According to RPBE on r2SCAN geometries, Au on Ru's site in amorphous Ru50Ti50 (mean over sites) (remark: not checked against measurements; a learned potential made the glass; some hops end in hardly any well; sites were chosen for an easy hop of the host's atom) has a migration barrier into a neighboring Ru vacancy of 0.40 eV.
According to PBEsol on r2SCAN geometries, amorphous Ru72B28 with one Ru atom replaced by Nb (unweighted average over sites) (remark: not checked against measurements; a learned potential made the glass; only 2 sites gave a value; sites were chosen for an easy hop of the host's atom) has a migration barrier into a neighboring Ru vacancy of 0.58 eV.
According to r²SCAN, amorphous Ru46W28N26 with one Ru atom replaced by Ga (unweighted average over sites) (remark: not checked against measurements; a learned potential made the glass; only 1 site gave a value; sites were chosen for an easy hop of the host's atom) has a migration barrier into a neighboring Ru vacancy of 0.21 eV and a relative activation energy for vacancy hopping vs Ru (barrier difference less binding) of -0.64 eV.
At the RPBE on r2SCAN geometries level, amorphous Ru50Ti50 with one Ru atom replaced by Nb (unweighted average over sites) (remark: not checked against measurements; a learned potential made the glass; only 2 sites gave a value; sites were chosen for an easy hop of the host's atom) shows a migration barrier into a neighboring Ru vacancy of 0.50 eV.